DFT results

formula	space group	system	measured	functional	remark	E_f [eV atom⁻¹]
PdPtSbNa	P3m1, No. 156	-	-	revTPSS	doubtful: it includes the strain energy of another functional's geometry	-0.03
Ag2BaPAs	I4mm, No. 107	-	-	SevenNet-0 (machine-learned potential)	-	-0.53
SrCaZr2O6	Fm-3m	-	-	DFT-r2SCAN	-	-3.47
PrHoNi2P4 (praseodymium holmium nickel phosphide)	Immm, No. 71	-	-	DFT-PBE	-	-0.95
Ru5Si3 (ruthenium silicide)	P63/mcm, No. 193	-	-	PET-OMat-S (machine-learned potential)	-	-0.37
4H-silicon carbide	-	input structure in space group P63mc	formation enthalpy -0.345 eV/atom (4H)	rev-vdW-DF2	-	-0.26
PbZn5S2Se4	Cm	-	-	MACE-MPA-0 (machine-learned potential)	-	-0.64
MgCdTe2	R3m	-	-	r2SCAN+rVV10	-	-0.77